Simulation summary

Hf$_{6}$C$_{5}$O (0 1 0) (space group C2/m) (9.8 Å thick film) was studied in HSE06 (remark: doubtful), where its DOS within ~0.2 eV of E$_{F}$ equals 0.274 states/eV per atom.

Within DD-r2SCANH, substitutional gallium on the zinc site (Ga$_{Zn}$) (site 1 of 5) in CdZn$_{5}$SSe$_{5}$ (space group P3m1) (1 out of 15) is found to have a calculated maximum bandgap in the neighbourhood of the Fermi energy of 1.621 eV and a calculated highest occupied to lowest unoccupied eigenvalue gap of 0.000 eV.

ScTi4Ir5 (space group P4/mmm) was studied in SevenNet-l3i5 (machine-learned potential), where its mean atomic volume equals 15.5 A^3/atom.

Within r2SCAN+rVV10, a neutral vanadium vacancy (Vac$_{V}$) in Zr$_{2}$VPt (space group P4/mmm) (simulation box of 32 atoms) is found to have a DOS within ~0.4 eV of E$_{F}$ of 0.725 states/eV per atom, a spin polarization ratio near the Fermi energy of -38.01 %, a total spin moment m$_{s}$ of the cell of 11.09 μB and a largest on-site spin moment of 1.996 μB.